crystal & case & functional & remark & log10 of the reactive sticking coefficient at 300 °C, neglecting site blocking by the layer \\
\hline
elementary step MoO$_2$Cl$_2$* → MoO$_2$Cl* + Cl* on O-covered Mo(110) with 10.7 preadsorbed O atoms per nm² & 1.12 nm² cell & harmonic transition-state theory on RPBE//rev-vdW-DF2 & the layer has a lower arrangement that the search missed; the barrier may be far too high, as the path may not begin at the reactant's lowest pose; the layer rearranges into a higher form than its reference, and a lower one may exist; no saddle was found on the path; may be too fast, as any rise to the separated fragments isn't counted & -11.4 \\